When trigonal TiW3Fe8 (P3m1, No. 156) is calculated with r²SCAN, the magnetisation is 1.47 T and the spin polarisation at Fermi level is 39 %.
When the 193Ir Mössbauer spectrum of Ti3Mn2Ir (P4/mmm) is calculated with r²SCAN, the isomer shift against Ir metal (Ir) is 1.36 mm/s.
When monoclinic RbNpCl4 (C2/c, No. 15) is calculated with r2SCAN+rVV10, the energy of formation is -2.37 eV per atom.
We ran r2SCAN+U on tetragonal Mg30NiFeO32 (P4/mmm, No. 123) and found that its volume is 9.3 Å³ per atom.